First-principles data

r2SCAN+rVV10 run on SOCl2 adsorbed on hydroxylated anatase TiO2(001), with 4.7 terminal OH per nm², coverage 0.78 per nm², intact (remark: the real surface's reconstruction is left out) finished: shortest H-bond distance r(H···O), surface-donated = 2.01 angstrom, largest change in S-Cl bond length on adsorption = -0.017 angstrom, largest change in S-O bond length on adsorption = 0.010 angstrom
r2SCAN meta-GGA run on wurtzite AlN in P6₃mc, hexagonal, Mg substituting for Al neighboring O substituting for N, charge 0, atom: N with 3 Al at 1.84 to 1.85 Å and 1 Mg at 2.00 Å, 2.0 Å from the defect finished: QTAIM atomic charge of N in the ground state = -2.37 e, N Bader charge variation ΔQ with respect to the perfect lattice = 0.03 e
B2GP-PLYP-D3(BJ)//ωB97X-D3(BJ) run on the gas-phase dissociative ionization e⁻ + Et2O → OEt⁺ (rearranged) + C2H5 + 2 e⁻, parent molecule: diethyl ether (remark: this method's mean absolute error is over its lab check's limit) finished: thermochemical threshold at 0 K = 9.79 eV
ωB97M-V without VV10//ωB97X-D3(BJ) run on gaseous RhO2, name: rhodium dioxide (remark: not checked against measurements) finished: mean static electronic polarizability ⟨α⟩ = 6.02 Å³
r2SCAN ΔSCF on r2SCAN+rVV10 geometries run on clean (110) surface of tungsten, surface W atom (bonded to 10 W, and to Cl of the adsorbate; 0.1 Å above the adsorbate-free surface's top heavy atom) beside intact adsorbed HCl, θ = 0.88 nm⁻² (remark: its lab check passed, but had no case like this; at best metastable, as a reacted form is lower) finished: tungsten 4f7/2 electron binding energy below the Fermi level after calibration against a single experimental peak = 31.27 eV, W 4f7/2 binding energy shift relative to the substrate peak = -0.12 eV, initial-state part of BE(W 4f7/2) − BE(substrate W 4f7/2) = 0.04 eV, final-state relaxation term in BE(W 4f7/2) − BE(substrate W 4f7/2) = -0.16 eV
a mean-field microkinetic model on rev-vdW-DF2 (worse than guessing on published processes) run on thermal ALD of IrSi on Si-terminated IrSi(011) (axes b < a < c) from Ir(CH2CHCH2)3, then Si2H6, doses: 10 Pa for 2 s then 100 Pa for 10 s, with 5 s purges (remark: this model missed its lab check; growth from the precursor alone may be false; the model has no sink for the precursor's carbon, so any that stays limits growth; unlimited, CVD-like growth from an endless supply of gas, off the film's composition, with solid C favoured) finished: net growth per cycle (GPC) of Ir at 300 °C = 8.6 atoms/nm², net growth per cycle (GPC) of Si at 300 °C = 14 atoms/nm², net growth per cycle (GPC) of Ir at 400 °C = 430 atoms/nm², net growth per cycle (GPC) of Si at 400 °C = 710 atoms/nm²
PBEsol + Kubo-Greenwood run on Al₃Zr in I4/mmm, tetragonal, random distribution of interstitial oxygen, D023 phase, concentration of 12.0 per 100 lattice sites, no thermal vibrations, isotropic average (remark: not checked against measurements) finished: residual (zero-temperature) resistivity = 195 micro-ohm cm, residual resistivity per unit defect concentration = 16 μΩ cm per % of sites
r2SCAN meta-GGA run on AuAl₂ in Fm3̄m, cubic, V_Al–C complex, C next to 4 Al and 1 Au, host Au displaced off the lattice sites, including the vacancy's formation, C taken from diamond, removed Al referred to the pure element (remark: not checked against measurements) finished: solution energy without ZPE correction = 3.75 eV
r2SCAN ΔSCF run on m-HfO₂, Li substituting for Hf, charge -1, atom: O with 1 O at 1.49 Å, 1 Li at 2.09 Å and 1 Hf at 2.15 Å, 2.1 Å from the defect (remark: such values missed their lab check) finished: O 1s binding energy shift with respect to the corresponding site in the pristine bulk = 1.58 eV, O 1s XPS chemical shift vs. the mean of all oxygen sites in the defect-free crystal = 1.34 eV, initial-state term of ΔEB(O 1s) (defective minus perfect crystal, same site) = 1.47 eV, final-state term of the O 1s CLS (referenced to the equivalent site in the defect-free bulk) = 0.11 eV
r2SCAN+rVV10 run on antipolar orthorhombic Pbca Hf₀.₅Zr₀.₅O₂ with a titanium cation fraction of 6.25%, lattice-matched to the polar phase's (111) plane under -2% biaxial strain, own minimum-energy orientation, cation disorder from a single Hf₁₅Zr₁₅Ti₂O₆₄ SQS (remark: not checked against measurements) finished: shortest edge length of the pseudo-cubic unit cell = 4.962 angstrom, length of the middle pseudocubic axis = 5.017 angstrom, max(apc, bpc, cpc) = 5.190 angstrom
PBEsol on HSE06 geometries run on alpha-quartz SiO₂, C interstitial, charge +1, spin 1/2, about C1 symmetry, nucleus: O with 1 C at 1.17 Å, part of the defect and with the most spin (remark: a lower, rearranged state exists) finished: isotropic part of the ¹⁷O hyperfine tensor = -7.78 MHz, uniaxial hyperfine constant b of the oxygen-17 nucleus (A∥ = a + 2b) = -68.1 MHz, CQ(¹⁷O) = -4.58 MHz, site spin magnetisation (Voronoi-cell integration) = 0.399 electrons
r2SCAN on r2SCAN+rVV10 geometries run on pristine NiAl(110), surface Ni atom (bonded to 6 Al and 4 Ni, and to Ga of the adsorbate; 0.2 Å below the adsorbate-free surface's top heavy atom; one of 2 alike) beside reacted GaMe3 (split into C2H6Ga (on Ni) and CH3 (on Al and Ni)), θ = 1.08 nm⁻² (remark: other products may be lower) finished: Q_Bader of Ni (ground state) = -1.78 e, Ni Bader charge (core-hole state, incl. hole charge) = -0.96 e
r2SCAN+rVV10 run on TiBr₄/Si(100)-p(2×2), clean surface with buckled dimers, molecular adsorption, coverage 0.85 nm⁻² (remark: partly dissociated, with a bond stretched by over 18%; the gap nearly closes, so it's sensitive to the cell and method; at best metastable, as a reacted form is lower in r2SCAN+rVV10) finished: adsorption-induced deformation energy of the surface = 0.72 eV, ΔE_def of the adsorbate = 3.33 eV, interaction term of the adsorption energy, with adsorbate and surface in their deformed geometries = -6.33 eV, nonlocal vdW term of the adsorption energy = -0.48 eV, ΔZPE_ads = 0.00 eV, highest-frequency harmonic mode of the adsorbate = 357 cm⁻¹
transition-state theory on PBE0-D3(BJ) run on gas-phase reaction Ru(allyl)2(CO)2 + H2 → Ru(allyl)H(CO)2 + propene (remark: not checked against measurements; oxidative addition wasn't searched) finished: log10 of the pseudo-first-order rate coefficient (s⁻¹) at 200 °C under 100 Pa of the co-reactant = -7.1, log10 of the pseudo-first-order rate coefficient (s⁻¹) at 300 °C under 100 Pa of the co-reactant = -5.1, log10 of the pseudo-first-order rate coefficient (s⁻¹) at 400 °C under 100 Pa of the co-reactant = -3.7
r2SCAN with HSE06 band edges run on CuAu-ordered Ga₀.₅Al₀.₅As, Au substituting for Ga, ordered structure, atoms exchanged with the bulk elements (remark: not checked against measurements) finished: ΔHf (EF = E_VBM + Eg/2) = 2.25 eV, lowest-formation-energy charge state at midgap = -1 e
ωB97M-V/C-PCM//B3LYP-D4 run on aqueous In(OH)₂(H₂O)-OIn(OH)₂(H₂O) + OH⁻ reaction (In–O cleavage, In₂O₃ cluster model), hydrolytic pathway, 1 M etchant, 3 added explicit waters (remark: this method missed its lab check; the change with temperature is unreliable; the metal has fewer neighbors than in many solids, so may react far more easily than its film; the metal may hold too few waters; ωB97M-V's barriers on metals are below measured ones; forms with a further bridge, which can be much lower, were left out) finished: per-bond log10 TST rate (rate in s⁻¹) for 1 M etchant at T = 80 °C = 9.0
DFT-LDA run on P21/c ZrO₂ co-doped with 12.5% Al and 6.25% Ti on the cation sublattice, charge-compensated by vacancies on 3.12% of O sites, unstressed, disorder represented by a single Zr₂₆Al₄Ti₂O₆₂ quasirandom cell (remark: not checked against measurements) finished: energy relative to the polar orthorhombic Pca2_1 phase = -48.8 meV per formula unit
rev-vdW-DF2 run on elementary step SiF₂I₂* → SiFI₂* + F* on the Ni-terminated (100) surface of δ-Ni₂Si (axes b < a < c) (remark: not checked against measurements) finished: reaction energy relative to isolated adsorbed species, without coadsorbate interactions = -0.71 eV
ωB97M-V/SMD//B3LYP-D4 with 12 explicit outer waters and a learned potential's vibrations run on aqueous conversion of [Zn(C3H4N2)2(H2O)4]²⁺ (octahedral, singlet, ligand bound by 2 ring N, protonated at ring N ×2) to [Zn(C3H4N2)2(H2O)3]²⁺ (trigonal bipyramidal, singlet, ligand bound by 2 ring N, protonated at ring N ×2), balanced by liquid water; ligand, in any protonation state: imidazole (remark: not checked against measurements; unsure by about 10 kJ/mol) finished: standard Gibbs free energy change at 25 °C = 14.0 kJ mol⁻¹
harmonic transition-state theory on optB88-vdW//rev-vdW-DF2 run on CHCHO* → C₂H₂* + O* on Mo(110) (remark: the same calculation in rev-vdW-DF2 missed its lab check on barriers) finished: 200 °C forward rate constant, log10(k/s⁻¹) = 12.5, 300 °C forward rate constant, log10(k/s⁻¹) = 12.6, 400 °C forward rate constant, log10(k/s⁻¹) = 12.7, log10(k_rev/s⁻¹) at 300 °C, per site at unit coverages = -8.0
RPBE//rev-vdW-DF2 run on surface reaction SiHI₂* → SiHI* + I* on the Si-terminated MnP-type RhSi(011) surface (axes b < a < c) (remark: not checked against measurements) finished: reaction energy relative to isolated adsorbed species, without coadsorbate interactions = -0.16 eV
RPBE run on lone Mo atom adsorbed on Rh(111) with both in-plane lattice constants expanded by 1.5% (remark: not checked against measurements) finished: adatom migration barrier for hopping in the most favorable direction = 0.433 eV
r2SCAN+rVV10 run on a Si dangling bond (backed by three C) near the interface of nitrided SiO2 on the polar faces of 4H-SiC, 0.7 Å into the 4H-SiC from interface 1, the Si face, (0001), of 4H-SiC against nitrided SiO2, total charge 0, reaction: Si• + H2 → Si-H + H (remark: one path at one site in one model; the end was held apart, and is no minimum; a doubtful saddle; no saddle lies above both ends; the same calculation in HSE06 missed its lab check) finished: activation energy for the reverse reaction, Ea,r = 0.00 eV
optB88-vdW//rev-vdW-DF2 run on ligand dissociation over Si-terminated Mo₅Si₃(110) (*Mo(N(CH₃)₂) → *Mo + *N(CH₃)₂) (remark: the same calculation in rev-vdW-DF2 missed its lab check) finished: energy barrier for the surface reaction from the adsorbed initial state = 1.36 eV
r2SCAN+rVV10 run on surface-hydroxylated α-Al₂O₃(0001) with bridge-bonded OH at an areal density of 15.3 nm⁻², band of the bend of OH bonded to two Al (the highest in wavenumber of 3 such; 3 modes per cell) at the reacting site before the step O-H* + SiMe3(NMe2) → O-SiMe3* + HNMe2, 1.4 nm² surface cell (remark: such values missed their lab check in r2SCAN+rVV10) finished: ω_harm (lowest mode of the band) = 910 cm⁻¹, highest harmonic normal-mode frequency within the band = 951 cm⁻¹, harmonic IR band position for out-of-plane polarization = 944 cm⁻¹, infrared absorption wavenumber (harmonic approx., in-plane field) = 922 cm⁻¹
LAK on r2SCAN geometries run on amorphous In-Zn oxide (In:Zn = 1:5), O atom (bonded to 2 In and 2 Zn at 1.95 to 2.30 Å), defect-free, quenched sample 1 (remark: such values missed their lab check; a learned potential made the glass) finished: NQCC C_Q for ¹⁷O = 2.46 MHz
unimolecular rate theory on CCSD(T)//PBE0-D3(BJ) run on gaseous Al(C2H5)2(EtCp), 10 Pa in 100 Pa of N2 (remark: the same calculation in ωB97M-V missed its lab check on main-group rates) finished: lg(k/s⁻¹) at 100 °C, total for one-step unimolecular decomposition = -10.3, lg(k/s⁻¹) at 200 °C, total for one-step unimolecular decomposition = -5.3, lg(k/s⁻¹) at 300 °C, total for one-step unimolecular decomposition = -2.1, lg(k/s⁻¹) at 400 °C, total for one-step unimolecular decomposition = 0.2, decomposition temperature at a total one-step unimolecular rate of 0.01 s⁻¹ = 305 °C
B2GP-PLYP-D3(BJ)//ωB97X-D3(BJ) run on gas-phase ion-pair formation e⁻ + SiMe(OH) → SiMe⁺ + OH⁻ + e⁻ (remark: not checked against measurements) finished: thermochemical threshold at 0 K = 10.41 eV
ωB97M-V/SMD//B3LYP-D4 run on transition state in the aqueous cleavage of the Si-O bond of Si(CH3)3-OSiH3 (a cluster model of a low-k organosilicate) by water (helped by H3PO4), 3 further explicit waters, etchant at 1 mol/L, direct path with no adduct; at this point: Si-O forms, Si-O breaks and 2 H transfers finished: WBI(Si–O_leaving) = 0.22, IAO atomic charge at the Si centre = 1.51 e, net atomic charge of the leaving O from IAO population analysis = -0.88 e, Wiberg bond index (WBI) for the incipient Si–O bond = 0.42
r2SCAN meta-GGA run on monoclinic HfO₂, space group P21/c, doped with aluminum (12.5% of cation sites) and containing 3.12% compensating oxygen vacancies, lattice-matched to the polar phase's (001) plane under +2% biaxial strain, own minimum-energy orientation, cation disorder from a single Hf₂₈Al₄O₆₂ SQS (remark: not checked against measurements) finished: orientationally averaged static dielectric constant, clamped cell = 18.3, strain-clamped static permittivity along the film normal, with both the long axis and the twofold axis in the plane of the film = 20.8, tr(ε∞)/3 = 4.35, lowest principal static dielectric constant at constant strain = 15.0, intermediate principal component of the static permittivity tensor (clamped) = 18.4, greatest principal value of the static relative permittivity tensor at zero strain change = 21.4
HISS run on V_S near the interface of amorphous SiO₂ deposited on monolayer MoS₂, 1.5 Å into the monolayer MoS2 from interface 1, total charge 0, reaction: the S vacancy + H2 → 2 H on its cations (remark: one path at one site in one model; a higher saddle may be missing; a lower spin state wasn't relaxed; not checked against measurements) finished: Ea,fwd = 0.56 eV, activation energy for the reverse reaction, Ea,r = 0.86 eV
DFT-LDA run on tetragonal (P42/nmc) ZrO2 with Nb on 12.5% of the cation sites and compensating vacancies on 3.12% of the cation sites, stress-free, one quasi-random Zr27Nb4O64 cell (remark: not checked against measurements) finished: shortest edge length of the pseudo-cubic unit cell = 5.015 angstrom, length of the middle pseudocubic axis = 5.022 angstrom, max(apc, bpc, cpc) = 5.130 angstrom